Calculated properties

Formula; Space group; Theory; Calculated widest band gap in the vicinity of the Fermi level [eV]; Calculated E_gap (HOMO-LUMO) [eV]
Na4MoN2O2; P-1; r2SCAN+rVV10; 2.606; 2.606
monoclinic sodium manganese silicate (Na₂MnSiO₄); Pc; r2SCAN+rVV10; 1.927; 1.927